Calculated properties

We ran r2SCAN meta-GGA on MoGaGe₂ in P4₂/mnm, No. 136 and found that its net magnetic moment μ is 0.00 μB per atom. When Cs3BN2 in Immm is calculated with r²SCAN+rVV10, the net magnetic moment μ is 0.00 μB per atom. We ran r²SCAN+rVV10 on Ra₂Pd₂Ag in Immm, No. 71 and found that its net magnetic moment μ is 0.00 μB per atom. When Cd12Si23C23 in P3m1 is calculated with DFT (PBEsol), the net magnetic moment μ is 0.00 μB per atom. We ran r2SCAN meta-GGA on Tl₄GeO₄ in P4̄2₁c, No. 114 and found that its net magnetic moment μ is 0.00 μB per atom. We ran r2SCAN meta-GGA on Li3MgTaO5 in Cm and found that its net magnetic moment μ is 0.00 μB per atom. We ran r²SCAN+rVV10 on PbSe in Cmcm and found that its net magnetic moment μ is 0.00 μB per atom. When Ba₃AsBr₃ in Pmmm, No. 47 is calculated with r²SCAN+rVV10, the net magnetic moment μ is 0.00 μB per atom. We ran r²SCAN+rVV10 on zavaritskite (BiOF) in P4/nmm and found that its net magnetic moment μ is 0.00 μB per atom. When Ga₂GeTe₄ in P3̄m1, No. 164 is calculated with r2SCAN meta-GGA, the net magnetic moment μ is 0.00 μB per atom. When Ho₃Mg₂Sb₄ in R3̄m, No. 166 is calculated with r2SCAN meta-GGA (remark: 4f moments left out), the net magnetic moment μ is 0.00 μB per atom. We ran r²SCAN+rVV10 on SiF2 in Pnma and found that its net magnetic moment μ is 0.00 μB per atom. When CoCuAl2 in Cmme is calculated with r2SCAN meta-GGA, the net magnetic moment μ is 0.00 μB per atom. We ran rev-vdW-DF2 on Pb₃Bi₂O₃ in P2₁/m, No. 11 and found that its net magnetic moment μ is 0.00 μB per atom. When GaSb(PO₄)₂ in P1, No. 1 is calculated with r2SCAN meta-GGA, the net magnetic moment μ is 0.00 μB per atom. We ran DFT (PBEsol) on TaIrZn in Cmcm, No. 63 and found that its net magnetic moment μ is 0.00 μB per atom.